DFT results

With LAK on r2SCAN geometries, we obtain for an O atom (bonded to 1 In, 2 Ga and 1 Zn; 2.51 Å from the defect) at an O vacancy holding two H (charge 0; as two H on metals; the missing O was bonded to 2 In and 2 Ga; nearest metals Ga at 1.7 Å, Ga at 2.2 Å, In at 2.4 Å, In at 2.4 Å and Zn at 3.6 Å) in amorphous In-Ga-Zn oxide (In:Ga:Zn = 4:2:3) (remark: such values missed their lab check; a learned potential made the glass; the sign means little, as η is near 1) a ¹⁷O QCC (C_Q) of 2.52 MHz. Calculations on the aqueous conversion of [Y(HO2)(H2O)6]²⁺ (distorted dodecahedral, singlet, ligand bound by 1 O and 1 OH, protonated at coordinated O) to [Y(HO2)(H2O)8]²⁺ (capped square antiprismatic, singlet, ligand bound by 1 O, protonated at O) (balanced by liquid water; ligand, in any protonation state: peroxide) with r2SCAN-D4/SMD//B3LYP-D4 with no outer waters (remark: not checked against measurements) yield a standard free energy change ΔG° at 25 °C of 33.3 kJ/mol. Calculations on the 12 O atoms (those within 4 Å of the defect) at interstitial H (charge -1; as H on metal; nearest metals In at 1.9 Å, In at 2.2 Å, In at 2.6 Å, In at 3.2 Å and In at 3.3 Å) in amorphous 10:1:1 indium-gallium-zinc oxide with r²SCAN (remark: not checked against measurements; a learned potential made the glass; usually not the lowest form at this charge; without the cell's charged background, about 0.2 eV higher per unit of positive charge) yield a mean O 1s ΔBE (initial state, same atoms, defective minus defect-free) of -0.08 eV. With rev-vdW-DF2, we obtain for the reaction of adsorbed N,N'-dimethylacetamidinate with adsorbed NH3 to give adsorbed N,N'-dimethylacetamidine and adsorbed NH2 on Ru(10-15) (HMe-amd: N,N'-dimethylacetamidine, Me-amd: N,N'-dimethylacetamidinate) a TS N···H distance (bond cleavage) of 1.36 Å, a N-H bond length in the transition state (forming bond) of 1.25 Å, an absolute value of the transition-state imaginary frequency, frozen slab of 1127 cm⁻¹, a q_ads(TS), net Bader charge of -0.48 e and a ZPVE correction to the forward barrier height of -0.15 eV. With r2SCAN+rVV10, we obtain for the etch step (*O)3Ti(OH) + HF(g) → (*O)3TiF + H2O(g) (HF replacing OH; Ti in place of the reacting Si atom) on (101)-oriented α-cristobalite SiO2 with 4.9 single surface silanol groups per square nanometer (1.63 nm² supercell) (remark: not checked against measurements; a lower adsorbed state, with the proton already passed, may exist) an adsorption energy ΔE_ads of the unreacted species (more negative = more strongly bound) of -0.66 eV. Calculations on Ti on Pt's site at the 1/2⟨110⟩ 60° dislocation in platinum (Pt) (space group Fm-3m) (1/2⟨110⟩(111) slip system, dislocation line along ⟨110⟩, one defect every 8.3 Å along the dislocation) with GGA-PBEsol (remark: the same calculation in r2SCAN missed its lab check in other metals; only the best place tried, as it's hardly bound or is repelled) yield an E_b to the dislocation, positive if attractive of -0.01 eV. Calculations on an isolated neutral Tc–Pt atom pair (lowest-lying state found, central collision (b = 0), energy in the centre-of-mass frame) with scalar-relativistic CCSD(T) (remark: not checked against measurements; lacks spin-orbit coupling, which matters here) yield a turning-point distance for a collision energy of 3 eV of 1.768 Å, a turning-point distance for a collision energy of 10 eV of 1.614 Å and a turning-point distance for a collision energy of 30 eV of 1.420 Å. With DD-PBE0, we obtain for the nitrogen-on-oxygen substitutional defect in amorphous indium-gallium-zinc oxide (In:Ga:Zn molar ratio of 1:2:1) (O site originally coordinated by two Zn (1.87, 1.91 Å) and one In (1.99 Å), Fermi level at the CBM, referenced to ½N2 and ½O2) (remark: a learned potential made the glass; not checked against measurements, and a related check on crystals missed; one site in one model) an energy required to form the defect in charge state -1 of 3.10 eV. Calculations on Pca2₁ HfO2 with 6.25% Ce on the cation sites ((111) layer under equibiaxial strain of -3%, one Hf30Ce2O64 special quasi-random cell, domain-wall-free polarization reversal through the tetragonal phase) with r²SCAN (remark: the same calculation in r2SCAN+rVV10 missed its lab check; real films switch at far lower fields) yield an E_c (intrinsic, max. path slope, forward) of 12.1 MV/cm and a homogeneous-switching coercive field from the path's steepest slope, backward of 9.0 MV/cm. Calculations on the gas-phase dissociative ionization e⁻ + AsH2(OtBu) → AsH2⁺ + OtBu + 2 e⁻ with B2GP-PLYP-D3(BJ)//ωB97X-D3(BJ) (remark: not checked against measurements) yield a thermochemical threshold at 0 K of 12.20 eV. Calculations on the removal of one chlorine atom from an isolated PtCl2(CO) molecule to leave PtCl(CO) with CCSD(T)//ωB97X-D3(BJ) (remark: not checked against measurements) yield a BDE at 0 K of 2.55 eV. Calculations on the Zr_B defect in h-boron nitride (space group P6_3/mmc) with DD-RSH-CAM (remark: this method missed its lab check) yield a highest stable defect charge state of 1 e and a minimum stable charge state of -2 e. Calculations on Nb on Ti's site in tetragonal PbTiO3 (space group P4mm) with r2SCAN with HSE06 band edges + a hydrogenic model with r2SCAN's band mass (remark: less sure for a partly filled d or f shell; the host's gap is unsure; this method missed its lab check) yield an ε(+1/0) − E_v of 3.04 eV and an E_c − ε(+1/0) of 0.01 eV. With B2GP-PLYP-D3(BJ)//ωB97X-D3(BJ), we obtain for the gas-phase dissociative electron attachment e⁻ + SiF3(SMe) → SiF3 + SMe⁻ (remark: not checked against measurements) a thermochemical threshold at 0 K of 2.21 eV. Calculations on a Zn atom (with a share of the trapped electrons; neighbours O at 1.96, 2.03 and 2.05 Å; nearest metal In at 2.67 Å; 1.94 Å from the defect) at an O vacancy holding one H (charge -1; as H on metal; the missing O was bonded to 1 In, 1 Ga and 1 Zn; nearest metals In at 1.8 Å, Zn at 1.9 Å, Ga at 2.1 Å, In at 2.7 Å and In at 3.5 Å) in amorphous InGaZnO4 with r2SCAN ΔSCF (remark: not checked against measurements; a learned potential made the glass; it may ionize in a larger cell; metals trap two of the electrons, and in HSE06 such forms are almost never as stable as charge +1; without the cell's charged background, about 0.2 eV higher per unit of positive charge) yield a XPS chemical shift ΔE_b of the Zn 2p level relative to its mean in the defect-free film of -0.28 eV. Calculations on one H2O molecule in vitreous Al2SiO5 (diffusion bottleneck of a single cell, in an Al3Si4O7 ring, centered 1.45 Å from the closest atom of the guest-free glass, closest contact d(H–O) = 1.71 Å) with r2SCAN on r2SCAN+rVV10 geometries (remark: not checked against measurements; a learned potential made the glass; for the intact gas, which may also react with the glass) yield an activation energy of permeability (peak of the lowest-barrier path across the glass, gas-phase reference) of 1.29 eV and a diffusion energy barrier ΔE_diff (top of the easiest pathway through the glass, with the lowest-energy site as zero) of 2.09 eV.